1. TaN (P-6m2), Ca on Ta's site, rich limits set by the pure elements or spontaneous vacancies, ignoring other compounds: PBEsol on r2SCAN geometries (remark: not checked against measurements; a structure wasn't relaxed in its final electronic state) solution energy of Ca under Ta-rich conditions, relative to bulk Ca 2.78 eV, solution energy of Ca under N-rich conditions, relative to bulk Ca 0.11 eV